crystal; symmetry; system; functional; result; experimental value
ordered Mg0.6Zn0.4O; R-3m; -; MACE-MPA-0+D3(BJ) (machine-learned potential); ΔEf -2.37 eV per atom; -
Zn2TiSnO6; C2/m; -; DFT-PBE; "mass density 5.185 g/cm^3; average nearest-neighbor distance 1.956 Å; lattice parameter a 12.50 Å; lattice constant b 3.152 Å; cell parameter along the c axis 6.716 Å; β angle of the conventional unit cell 107.8 °"; -
LaCu2; P6/mmm; P = 3 GPa; DFT-PBEsol; volume strain εV -3.882 %; -
CaNi4O8; R-3m; -2.4% biaxial strain in the (0001) plane; CHGNet 0.3.0 (machine-learned potential); "total energy per atom referenced to zero strain 6.338 meV per atom; ⟨σ∥⟩ (tension positive) -3.083 GPa"; -
OsRh3B8; Amm2; biaxially strained by -2.4% in the (001) plane; DFT (LDA); "density of states within about 0.4 eV of the Fermi energy 0.423 states/eV per atom; total energy per atom referenced to zero strain 20.18 meV per atom; ⟨σ∥⟩ (tension positive) -15.80 GPa"; -
SrAlSn; P63/mmc; -; DFT-PBEsol; "elastic constant C33 49.52 GPa; elastic constant C44 37.64 GPa; Hill-averaged Poisson ratio 0.202; longitudinal wave velocity of the polycrystalline aggregate 4.287 km/s; polycrystalline transverse sound velocity 2.619 km/s; Debye temperature from elastic constants 284.6 K"; -
NiCu; Cmmm; -; DFT-PBE; mean magnitude of the group velocity on the Fermi surface 3.393 10⁵ m/s; -
3C-silicon carbide; -; uniaxial [001] strain of -1%; DFT (LDA); directionally averaged hole effective mass (harmonic mean) 0.493 m₀; unstrained SiC (3C, F-43m): hole mass = 0.45 m_e